Computed values

wolframite-type FeMoO4 (P2/c, No. 13), (110) surface, 10.7 Å film by PBEsol => net magnetization 0.56 μB/atom
Ni4Zn (I4/m), (110) surface, 11.8 Å film by HSE06 (remark: doubtful: it includes the strain energy of another functional's geometry) => surface formation energy 1.69 J/m^2